{"formula": "InGaZnO4 (amorphous, low density, 4.75 g/cm³)", "case": "O atom (neighbours Ga at 1.81 Å (which has 3 O), Zn at 1.91 Å (4 O), In at 2.08 Å (5 O); 3.01 Å from the defect) at an O vacancy (charge +1; the missing O was bonded to 1 In and 2 Ga; nearest metals In at 1.8 Å, Ga at 1.8 Å, Ga at 2.8 Å, Ga at 3.2 Å and Zn at 3.6 Å)", "xc": "LAK on r²SCAN geometries", "remark": "not checked against measurements; a learned potential made the glass; this form is never the stable one in HSE06", "isotropic ¹⁷O hyperfine coupling [MHz]": -41.2, "principal ¹⁷O hyperfine value (smallest in size) [MHz]": -31.1, "principal ¹⁷O hyperfine value (middle in size) [MHz]": -31.5, "principal ¹⁷O hyperfine value (largest in size) [MHz]": -61.2}